{"formula": "Ba5Mo2N7", "sg": "P-1", "xc": "HSE06", "calculated band gap [eV]": 1.68}
{"formula": "Rb2Ti4O9", "sg": "C2/m", "xc": "r2SCAN", "enthalpy of formation [eV atom⁻¹]": -3.11}
{"formula": "NbRhIrIn", "sg": "I-4m2", "xc": "r2SCAN", "Re(ε) at 633 nm": 17, "absorptive part ε2 of the complex permittivity for 633 nm light": 24}
{"formula": "SbICl4", "sg": "P1", "xc": "r2SCAN+rVV10", "modulus of the iodine nuclear quadrupole coupling e²Qq/h [MHz]": 2832, "I NQR frequency ν_NQR (highest line) [MHz]": 846}